Calculations on the gas-phase dissociative electron attachment e⁻ + HfCpBr2 → HfBr2⁻ + Cp with B2GP-PLYP-D3(BJ)//ωB97X-D3(BJ) (remark: not checked against measurements) yield a thermochemical reaction threshold ΔE(0 K) of 3.41 eV. With r²SCAN-D4//ωB97X-D3(BJ), we obtain for the dissociative attachment process e + CHBrI → Br + CHI⁻ in the gas phase (remark: not checked against measurements) a thermochemical reaction threshold ΔE(0 K) of 1.42 eV. With B2GP-PLYP-D3(BJ)//ωB97X-D3(BJ), we obtain for the SiH$_3$⁻ + Al(SiH$_3$)$_2$ fragmentation channel in DEA to gaseous Al(SiH$_3$)$_3$ (remark: not checked against measurements) a thermochemical reaction threshold ΔE(0 K) of 1.57 eV. Calculations on the gas-phase ion-pair formation e⁻ + MoO(OEt) → MoO⁻ + OEt⁺ (rearranged) + e⁻ with B2GP-PLYP-D3(BJ)//ωB97X-D3(BJ) (remark: not checked against measurements; a ground state's spin is unsure) yield a thermochemical reaction threshold ΔE(0 K) of 9.89 eV. Calculations on the gas-phase ion-pair dissociation e⁻ + SeOF$_3$ → SeOF$_2$⁺ + F⁻ + e⁻ with ωB97M-V//ωB97X-D3(BJ) (remark: not checked against measurements) yield a thermochemical reaction threshold ΔE(0 K) of 9.29 eV. Calculations on the gas-phase dissociative ionization e⁻ + PH(NH2) → P(NH2)⁺ + H + 2 e⁻ with CCSD(T)//ωB97X-D3(BJ) (remark: not checked against measurements; a structure keeps a stray imaginary mode) yield a thermochemical reaction threshold ΔE(0 K) of 10.69 eV. With PBE0-D3(BJ)//ωB97X-D3(BJ), we obtain for the gas-phase dissociative ionization e⁻ + AlMe2(CH2tBu) → AlMe2 + CH2tBu⁺ (rearranged) + 2 e⁻ (remark: not checked against measurements) a thermochemical reaction threshold ΔE(0 K) of 9.63 eV. With B2GP-PLYP-D3(BJ)//ωB97X-D3(BJ), we obtain for the gas-phase dissociative ionization e⁻ + HfF4(OH2) → HfF3(OH2) + F⁺ + 2 e⁻ (remark: not checked against measurements) a thermochemical reaction threshold ΔE(0 K) of 24.34 eV.